compound & space group & case & functional & remark & result \\
\hline
willemite-II Si3N4 & #220 & point defect Sb_Si, 16.7% Sb & RPBE & doubtful & net spin moment of the cell 0.394 μB; largest spin moment on one atom 0.076 μB \\
NaScSe2O6 & Pnma & Hf substituting for Sc, 1 in 4 & r2SCAN & doubtful: two programs disagree under PBEsol & net spin moment of the cell 1.001 μB; largest spin moment on one atom 0.262 μB \\
HfSnS4 & P3m1 & P substituting for S (site 3 of 4), 2.78% P & LDA & doubtful: the moment doesn't fit the electron count, so bands are partly filled on this k-mesh & net spin moment of the cell 0.750 μB; largest spin moment on one atom 0.341 μB \\
sulvanite VCu3S4 & - & point defect Mo_V, 1 in 4 & PBE+U & - & net spin moment of the cell 1 μB; largest spin moment on one atom 0.677 μB \\
AlInPAs & #156 & point defect S_P, 1 in 9 & PBE & doubtful & net spin moment of the cell 0.396 μB; largest spin moment on one atom 0.009 μB \\
K4Cl3Br & R-3m & neutral Cl vacancy (site 2 of 2), under +1% of biaxial strain in the (0001) plane ({111} on the underlying cubic axes), 32-atom cell & PBE & doubtful & net spin moment of the cell 0.987 μB \\
Ge3Si3N8 & #174 & point defect Vac_Si×, 28-atom cell & PBE+D3(BJ) & doubtful: the moment doesn't fit the electron count, so bands are partly filled on this k-mesh & net spin moment of the cell 3.645 μB; largest spin moment on one atom 0.849 μB \\
novgorodovaite (CaCH2O3Cl) & - & point defect Se_Cl, 1 in 4 & r2SCAN & - & net spin moment of the cell 1 μB; largest spin moment on one atom 0.510 μB \\
NbTaLiNaO6 & #146 & point defect Ca_Na, 1 in 4 & PBEsol & doubtful & net spin moment of the cell 0.028 μB; largest spin moment on one atom 0.004 μB \\
ZrHfO4 & #115 & point defect Bi_Hf, 25% Bi & PBE & - & net spin moment of the cell 1 μB; largest spin moment on one atom 0.202 μB \\
Cu6As2P3Br3 & #146 & point defect Vac_As× (site 1 of 2), 28-atom cell & PBEsol & doubtful: the moment doesn't fit the electron count, so bands are partly filled on this k-mesh & net spin moment of the cell 0.795 μB; largest spin moment on one atom 0.033 μB \\
BiSb3Se6 & - & point defect Ti_Sb (site 1 of 3) in a sheet, 1 in 6 & TPSS & doubtful: the moment doesn't fit the electron count, so bands are partly filled on this k-mesh & net spin moment of the cell 0.893 μB; largest spin moment on one atom 0.799 μB \\
Y2EuSe4 & #122 & point defect Vac_Se×, 28-atom cell & PBE & - & net spin moment of the cell 28 μB; largest spin moment on one atom 6.772 μB \\
CsMnCl3 & R3m & neutral Mn vacancy (site 3 of 3), 30-atom cell & PBEsol & doubtful: the moment doesn't fit the electron count, so bands are partly filled on this k-mesh & net spin moment of the cell 4.76 μB; largest spin moment on one atom 4.336 μB \\
KS & #189 & point defect Br_S (site 2 of 2), 8.33% Br & r2SCAN & doubtful: the run may have ended in a false, metastable or unconverged electronic or spin state & net spin moment of the cell 0.000 μB; largest spin moment on one atom 0.002 μB \\
SnPb3O4 & I4mm & Cu substituting for Sn, 1 in 4 & rVV10 & - & net spin moment of the cell 1 μB; largest spin moment on one atom 0.540 μB \\
GaInO3 & #148 & point defect Cd_Ga, 1 in 8 & vdW-DF-C09 & - & net spin moment of the cell 1 μB; largest spin moment on one atom 0.113 μB \\
Mg2SnSiO6 & R3 & Al substituting for Si, 1 in 4 & r2SCAN & - & net spin moment of the cell 1 μB; largest spin moment on one atom 0.064 μB \\
GaAlN2 & Cm & Cd substituting for Al (site 2 of 3), 1 in 9 & WC & doubtful: a missing or small moment may come from starting with too little spin, or none & net spin moment of the cell 0.000 μB; largest spin moment on one atom 0.000 μB \\
spinel Cr2CdSe4 & #227 & point defect Ti_Cr, 25% Ti & r2SCAN & - & net spin moment of the cell 10 μB; largest spin moment on one atom 3.208 μB \\
AlYO3 & #155 & point defect Zr_Y, 1 in 8 & r2SCAN & - & net spin moment of the cell 0.999 μB; largest spin moment on one atom 0.517 μB \\
InGa3As2Sb2 & P3m1 & neutral Ga vacancy (site 2 of 3), under +1.6% of biaxial strain in the (0001) plane, 32-atom cell & PBE & doubtful & net spin moment of the cell 0.933 μB \\
Ga5InP6 & #1 & point defect Vac_P× (site 3 of 6), 24-atom cell & rSCAN & doubtful & net spin moment of the cell 0.444 μB; largest spin moment on one atom 0.062 μB \\
Cd2V2O7 & C2/m & P substituting for O (site 1 of 3), 1 in 21 & LDA+U & - & net spin moment of the cell 1 μB; largest spin moment on one atom 0.657 μB \\
Rb3Au3Sb2 & R-3m & Co substituting for Au, 1 in 12 & PBEsol & - & net spin moment of the cell 1.999 μB; largest spin moment on one atom 1.676 μB \\
Y2Sc4O9 & #146 & point defect Vac_Sc× (5-fold site), 60-atom cell & r2SCAN+D3(BJ) & - & net spin moment of the cell 1 μB; largest spin moment on one atom 0.491 μB \\
LiC & #71 & point defect B_C, 1 in 16 & PW91 & - & net spin moment of the cell 1 μB; largest spin moment on one atom 0.486 μB \\
Li4Br3Cl & Pm-3m & S substituting for Br, 1 in 12 & TPSS & - & net spin moment of the cell 1 μB; largest spin moment on one atom 0.544 μB \\
Al5GaN6 & #146 & point defect C_N (site 4 of 4), 4.17% C & r2SCAN & - & net spin moment of the cell 0.998 μB; largest spin moment on one atom 0.317 μB \\
Ba2OI2 & #72 & point defect Te_I, 12.5% Te & PBE & - & net spin moment of the cell 0.998 μB; largest spin moment on one atom 0.353 μB \\
zincblende InAs & - & point defect Ge_As, 25% Ge & HSE03 & doubtful & net spin moment of the cell 0.261 μB; largest spin moment on one atom 0.074 μB \\
4H-Ge & - & point defect Ge_i×, 32-atom cell & r2SCAN & doubtful: the moment doesn't fit the electron count, so bands are partly filled on this k-mesh & net spin moment of the cell 0.655 μB; largest spin moment on one atom 0.116 μB \\